{"compound": "Pt5Ni4", "system": "(001) film, about 8 Å thick ({210} on the underlying cubic axes), with Ir for the outermost Ni", "method": "MVS", "magnetic moment [μB/atom]": 0.13}
{"compound": "CsKNa2Se2", "space_group": "P4mm", "method": "r2SCAN", "electron effective mass [m_e]": 0.28}
{"compound": "(100)-oriented Mg3MnO4 surface", "space_group": "#139", "system": "6.4 Å film", "method": "PBEsol+DMFT", "remark": "not the ground state", "computed band gap [eV]": 3.15}
{"compound": "(100)-oriented tetragonal perovskite Cl3CsSr surface", "system": "3.9 Å film", "method": "r2SCAN+D3(BJ)", "remark": "doubtful: it includes the strain energy of another functional's geometry", "surface energy [J/m2]": 0.33}
{"compound": "Sr3Pd7In2", "space_group": "R-3m", "system": "Ba substituting for Sr (20-fold site), 1 in 12", "method": "rMS-RPBEl", "density of states within about 0.4 eV of the Fermi level [states/eV per atom]": 0.427}
{"compound": "C3N2Ti6", "space_group": "#12", "method": "HSE06", "computed band gap [eV]": 0.00}
{"compound": "(10-10)-oriented Al6NiZn2 surface", "space_group": "#189", "system": "17.9 Å film", "method": "MGGAC", "remark": "doubtful: the k-mesh, or the interpolation on it, may be too coarse", "density of states within about 0.2 eV of the Fermi level [states/eV per atom]": 0.274}
{"compound": "ordered Ti0.5Zr0.5Se1.75Te0.25", "space_group": "#6", "method": "r2SCAN-L", "computed band gap [eV]": 0.00}